Calculated properties

HLE16 gives rhombohedral Ir4As4TeSe3 (R3, #146) a k at 193 nm of 1.970 and an isotropically averaged refractive index n(λ → ∞) of 4.466.
LDA gives hexagonal graphite (C) (remark: doubtful) a k at 193 nm of 0.505.
mTASK predicts that monoclinic Zn3Mg3Hg2Cd2Se10 (Pm, #6) (remark: doubtful) has a k at 193 nm of 0.751.
GGA-PBEsol gives ZrMoWO8 (Cm) (remark: doubtful) a k at 193 nm of 1.305.
MS-PBEl predicts that cubic Na3TeF (Pm-3m, #221) (remark: doubtful) has a k at 193 nm of 1.627.
GGA-PBEsol predicts that tetragonal CdMgTe2 (P4/mmm, #123) (remark: doubtful: two programs disagree under PBEsol) has a k at 193 nm of 2.378.
GGA-PBEsol gives monoclinic Be8Se5O3 (Cm, #8) a k at 193 nm of 1.883 and an isotropically averaged refractive index n(λ → ∞) of 2.439.
GGA-PBEsol gives monoclinic Ta2ZnO6 (C2, #5) a k at 193 nm of 1.500 and an isotropically averaged refractive index n(λ → ∞) of 2.139.
r²SCAN predicts that rhombohedral Ta2Sr3O8 (R-3m, #166) (remark: doubtful: two programs disagree under PBEsol) has a k at 193 nm of 0.642.
r²SCAN predicts that monoclinic Ga2In2Te3S3 (Cm, #8) (remark: doubtful) has a k at 193 nm of 2.246.
GGA-PBEsol gives In2CrO6 (I-42m) (remark: doubtful: two programs disagree under PBEsol) a k at 193 nm of 1.398.
GGA-PBEsol predicts that orthorhombic Al4BaO7 (Pmn21, #31) has a k at 193 nm of 0.364 and an isotropically averaged refractive index n(λ → ∞) of 1.728.
GGA-PBEsol predicts that tetragonal Ti2PbSnO6 (I4mm, #107) has a k at 193 nm of 2.070 and an isotropically averaged refractive index n(λ → ∞) of 2.632.